Simulation summary

formula; space group; method; remark; relative total energy (P42/mnm phase taken as zero) [meV/atom]
wurtzite ZnO; P63mc; LDA; -; -36.41
BeO; F-43m; r²SCAN; doubtful: it includes the strain energy of another functional's geometry; -8.98